{"formula": "Ca2Sc2O5", "sg": "Cmcm", "case": "(132) surface", "xc": "r2SCAN+rVV10", "surface formation energy [J m⁻²]": 1.4}
{"formula": "Cu2VO4", "sg": "I41/amd", "case": "(103) surface plane", "xc": "DFT (r2SCAN)", "surface formation energy [J m⁻²]": 0.6}
{"formula": "Hf2ZrAlN", "sg": "Cmcm", "case": "(130) surface plane", "xc": "DFT (r2SCAN)", "surface formation energy [J m⁻²]": 1.9}
{"formula": "Y4ON", "sg": "P21/m", "case": "(103) surface plane", "xc": "DFT (r2SCAN)", "surface formation energy [J m⁻²]": 1.2}